- amorphous mixed oxide of indium, gallium and zinc in the atomic proportions 5:1:6, Zn atom (bonded to 5 O at 1.89 to 2.37 Å), defect-free, quenched sample 7: LAK on r2SCAN geometries (remark: such values missed their lab check; a learned potential made the glass) quadrupole coupling C_Q of ⁶⁷Zn -15.0 MHz
- amorphous mixed oxide of indium, gallium and zinc in the atomic proportions 3:1:1, Zn atom (bonded to 4 O at 1.87 to 2.06 Å), defect-free, quenched sample 5: r2SCAN with semicore states (remark: such values missed their lab check; a learned potential made the glass) quadrupole coupling C_Q of ⁶⁷Zn 31.2 MHz
- amorphous In-Zn oxide (In:Zn = 1:2), Zn atom (bonded to 3 O and 1 H; to 3 O without the defect; 1.70 Å from the defect) at an O vacancy holding one H (charge +1; as H on metal; the missing O was bonded to 1 In and 3 Zn; nearest metals Zn at 1.9 Å, Zn at 2.0 Å, In at 2.3 Å, Zn at 2.6 Å and Zn at 3.4 Å): LAK on r2SCAN geometries (remark: such values missed their lab check; a learned potential made the glass; the sign means little, as η is near 1) quadrupole coupling C_Q of ⁶⁷Zn 26.5 MHz
- amorphous Ga-Zn oxide (Ga:Zn = 1:5), Zn atom (bonded to 4 O; 2.75 Å from the defect) at interstitial H (charge +1; as a hydroxyl; nearest metals Zn at 2.3 Å, Zn at 2.5 Å, Zn at 2.5 Å, Zn at 2.6 Å and Zn at 2.7 Å): HSE06 on r2SCAN geometries (remark: such values missed their lab check; a learned potential made the glass) quadrupole coupling C_Q of ⁶⁷Zn 24.0 MHz